[RPBE] Pd-doped Σ9 (114)[11̄0] symmetric tilt grain boundary in bcc Mo, Γ = 1/0.84 atoms/nm² (remark: only its sign in r2SCAN was checked against measurements): effect of solute on work of separation, per solute atom, Rice-Wang (positive = cohesion-enhancing, negative = embrittling), ground-state solute site on either fracture surface = -1.02 eV